DFT results

monoclinic ordered Si0.5Ge0.5 (P2_1/m, #11) by r2SCAN => a 5.548 Å, unit cell dimension b 3.923 Å, lattice constant c 7.843 Å